Relaxed structures from a DFT study of these cases:
- perovskite BaTiO3 with 6 Ca for Ba and 6 Zr for Ti in 8 formula units; one quasi-random cell, stress-free
- perovskite CaZrO3; stress-free

They can include metastable forms, forms that only their symmetry keeps from distorting, and reference structures, such as a clean host or a free molecule. Many lattices were held, and may come from another functional. Learned potentials proposed many of the starting structures, and made any amorphous part.

A crystal, started in the perovskite structure (BaCa3TiZr3O12), relaxed in PBEsol with the lattice free:
{"group": "Cc", "cell": {"a": 11.31, "b": 11.287, "c": 8.059, "beta": 90.3}, "sites": [["Ba", "4a", 0.4962, 0.4997, 0.0114], ["Ca", "4a", 0.2455, 0.2404, 0.4928], ["Ca", "4a", 0.2464, 0.2436, 0.9424], ["Ca", "4a", 0.4855, 0.0002, 0.9669], ["O", "4a", 0.0403, 0.264, 0.9973], ["O", "4a", 0.082, 0.4111, 0.705], ["O", "4a", 0.1108, 0.108, 0.2783], ["O", "4a", 0.128, 0.3625, 0.3327], ["O", "4a", 0.142, 0.1436, 0.7155], ["O", "4a", 0.2422, 0.4468, 0.9967], ["O", "4a", 0.2496, 0.0385, 0.0098], ["O", "4a", 0.3439, 0.3518, 0.7018], ["O", "4a", 0.3515, 0.1297, 0.3105], ["O", "4a", 0.3785, 0.3834, 0.2919], ["O", "4a", 0.3848, 0.0996, 0.7211], ["O", "4a", 0.4469, 0.2525, 0.9969], ["Ti", "4a", 0.2506, 0.0074, 0.2297], ["Zr", "4a", 0.2364, 0.495, 0.2422], ["Zr", "4a", 0.4907, 0.2438, 0.2424], ["Zr", "4a", 0.4988, 0.2455, 0.7434]]}

A crystal, started in the perovskite structure (BaCa3TiZr3O12), relaxed in r2SCAN+rVV10 with the lattice free:
{"group": "Cc", "cell": {"a": 11.342, "b": 11.317, "c": 8.072, "beta": 90.26}, "sites": [["Ba", "4a", 0.4964, 0.4999, 0.0107], ["Ca", "4a", 0.2455, 0.2403, 0.4927], ["Ca", "4a", 0.2459, 0.2434, 0.9443], ["Ca", "4a", 0.4853, 0.0001, 0.9683], ["O", "4a", 0.0398, 0.2645, 0.9973], ["O", "4a", 0.083, 0.4101, 0.7044], ["O", "4a", 0.112, 0.1091, 0.278], ["O", "4a", 0.1277, 0.3629, 0.332], ["O", "4a", 0.1418, 0.1429, 0.7162], ["O", "4a", 0.2415, 0.4468, 0.997], ["O", "4a", 0.2501, 0.0382, 0.0098], ["O", "4a", 0.3445, 0.3521, 0.7023], ["O", "4a", 0.3517, 0.1294, 0.3093], ["O", "4a", 0.3777, 0.3825, 0.2918], ["O", "4a", 0.3846, 0.0995, 0.7199], ["O", "4a", 0.4469, 0.2516, 0.997], ["Ti", "4a", 0.2507, 0.0074, 0.2297], ["Zr", "4a", 0.2363, 0.4951, 0.2425], ["Zr", "4a", 0.4906, 0.2436, 0.2424], ["Zr", "4a", 0.4986, 0.2451, 0.7436]]}

A crystal, started in the perovskite structure (BaCa3TiZr3O12), relaxed in LDA with the lattice free:
{"group": "Cc", "cell": {"a": 11.216, "b": 11.184, "c": 7.974, "beta": 90.28}, "sites": [["Ba", "4a", 0.4957, 0.4994, 0.012], ["Ca", "4a", 0.2464, 0.2401, 0.4923], ["Ca", "4a", 0.2469, 0.243, 0.9409], ["Ca", "4a", 0.4837, 0.0006, 0.9667], ["O", "4a", 0.0425, 0.2651, 0.9967], ["O", "4a", 0.0802, 0.4135, 0.7045], ["O", "4a", 0.1111, 0.1077, 0.2784], ["O", "4a", 0.1277, 0.3627, 0.3368], ["O", "4a", 0.1426, 0.1438, 0.7146], ["O", "4a", 0.2439, 0.4453, 0.9967], ["O", "4a", 0.2497, 0.0386, 0.0077], ["O", "4a", 0.3436, 0.3513, 0.7011], ["O", "4a", 0.3516, 0.1291, 0.3113], ["O", "4a", 0.3777, 0.3819, 0.2946], ["O", "4a", 0.3851, 0.0994, 0.7193], ["O", "4a", 0.4459, 0.2526, 0.9966], ["Ti", "4a", 0.2502, 0.0069, 0.23], ["Zr", "4a", 0.2359, 0.4948, 0.243], ["Zr", "4a", 0.491, 0.2431, 0.2425], ["Zr", "4a", 0.4992, 0.2452, 0.7432]]}
